DFT results

We ran r2SCAN shifted to the HSE06 gap on Ra2PmSbO6 (No. 225) and found that its photon energy hν at the 10 per micron onset of direct absorption is 6.32 eV, its α at 589 nm (direct transitions only) is 0.00 per μm and its maximum theoretical PV efficiency for a 0.5-micrometer-thick absorber (direct absorption only) is 0.0 %. When Ba3ZnOs2O9 (No. 194) is calculated with r2SCAN, the calculated E_g^dir is 1.30 eV and the calculated band gap including spin-orbit coupling is 0.93 eV. When RuIrCu (No. 129) is calculated with r2SCAN, the average atomic basin volume of ruthenium from Bader analysis is 13.2 Å³, the average atomic basin volume of iridium from Bader analysis is 15.4 Å³ and the average atomic basin volume of copper from Bader analysis is 10.9 Å³. When Sc2GaVO6 (No. 146) is calculated with r2SCAN+U, the elastic stiffness C15 is 30.1 GPa. When K2Ca3Br8 (No. 12) is calculated with r2SCAN+rVV10, the average atomic basin volume of potassium from Bader analysis is 22.0 Å³, the average atomic basin volume of calcium from Bader analysis is 13.7 Å³ and the average atomic basin volume of bromine from Bader analysis is 43.3 Å³. When YReB4 (No. 55) is calculated with r2SCAN, the Im ε_inter at ħω = 0.5 eV is 56, the Im ε_inter at ħω = 0.75 eV is 19, the Im ε_inter at ħω = 1 eV is 11, the Im ε_inter at ħω = 1.25 eV is 16, the Im ε_inter at ħω = 1.5 eV is 17 and the Im ε_inter at ħω = 2 eV is 15. We ran r2SCAN on Zn3GaAl (No. 186) and found that its unscreened intraband plasma energy is 9.15 eV, its smallest principal Drude plasma energy ħω_p is 8.73 eV, its ħω of the lowest plasmon is 13.71 eV, its localized surface plasmon resonance quality factor −ε_1/ε_2 at 633 nm is 2.8, its solar absorptance of an opaque sample is 10 % and its visible light transmission (VLT) through a 10 nm film is 10 %. We ran r2SCAN on Ti6CoP2 (P-62m) and found that its d ln μ/d ln V of the magnetic moment μ is 8.48 and its bulk modulus under hydrostatic loading is 155 GPa. When Sr2Pt6SiAs (R-3m) is calculated with r2SCAN, the Im ε_inter at ħω = 0.5 eV is 59, the Im ε_inter at ħω = 0.75 eV is 43, the Im ε_inter at ħω = 1 eV is 22, the Im ε_inter at ħω = 1.25 eV is 13, the Im ε_inter at ħω = 1.5 eV is 14 and the Im ε_inter at ħω = 2 eV is 16. We ran r2SCAN on MgPd14Zn (No. 123) and found that its average volume per atom is 15 A^3/atom. When Y3AsTe2 (No. 12) is calculated with r2SCAN+rVV10, the average interband dielectric loss factor ε″ over the 800–2500 nm band is 11. We ran r2SCAN on Li4AgCl5 (No. 156) and found that its calculated bandgap energy is 2.7 eV. We ran r2SCAN+U on LiFePO4 (Pnma) and found that its n-type DOS effective mass is 24 mₑ, its effective density of states in the conduction band at 300 K is 3e+21 per cm³, its energy separation to the next conduction band of the same spin is 0.00 eV, its effective mass of holes is 39 mₑ, its hole density-of-states effective mass is 23 mₑ and its hole effective density of states (Nv) at 300 K is 2.8e+21 per cm³. We ran r2SCAN on BaRhAl9 (No. 194) and found that its formation energy is -0.4 eV per atom. We ran r2SCAN on PrZr2F11 (No. 72) and found that its V_zz at the Zr nucleus is -6.41 ×10²¹ V/m², its EFG asymmetry (Zr) is 0.23, its Zr quadrupolar coupling magnitude is 27.3 MHz and its highest nuclear quadrupole resonance frequency of zirconium is 8.09 MHz. When AgIBr (No. 2) is calculated with r2SCAN+rVV10 shifted to the HSE06 gap, the refractive index at 589 nm for light polarized at 47° to a is 2.15, the index of refraction at 43° to the b-axis for a wavelength of 589 nm is 2.33 and the principal refractive index at 589 nm (axis inclined 26° to c) is 3.93. When CaAuSi (No. 187) is calculated with r2SCAN, the PDOS(E_F) of calcium 3d orbitals per eV per atom of Ca is 0.26, the PDOS(E_F) of gold 5d orbitals per eV per atom of Au is 0.11 and the PDOS(E_F) of silicon 3p orbitals per eV per atom of Si is 0.65. We ran r2SCAN+U on rutile VO2 and found that its average atomic basin volume of vanadium from Bader analysis is 6.9 Å³ and its average atomic basin volume of oxygen from Bader analysis is 11.4 Å³. When Fe3Ni12Rh (No. 123) is calculated with r2SCAN, the Rh atomic magnetic moment μ(Rh) is 0.84 μB. When LaHg2 (No. 191) is calculated with r2SCAN, the reflectance at 450 nm is 45 %, the reflectance at 550 nm is 59 %, the reflectance at 633 nm is 67 % and the reflectance at 650 nm is 67 %. When Na4Li5(BO3)3 (No. 15) is calculated with r2SCAN with spin–orbit coupling, the valence-band spin-splitting energy is 0.00 meV, the valence-band spin-splitting coefficient α is 0.00 eV Å, the conduction-band spin splitting is 0.00 meV and the conduction-band spin-splitting coefficient α is 0.00 eV Å. When Cs3VF6 (No. 166) is calculated with r2SCAN+U, the formation energy is -3.1 eV per atom. We ran r2SCAN on Y5IrS4 (No. 139) and found that its real relative permittivity (n² − k²) at 633 nm is -1.5 and its imaginary part of the relative permittivity at 633 nm is 5.1. We ran r2SCAN+rVV10 on BaLaAsO (No. 26) and found that its average partial charge on barium by Bader partitioning is 1.40 e, its average partial charge on lanthanum by Bader partitioning is 1.81 e, its average partial charge on arsenic by Bader partitioning is -1.79 e and its average partial charge on oxygen by Bader partitioning is -1.41 e.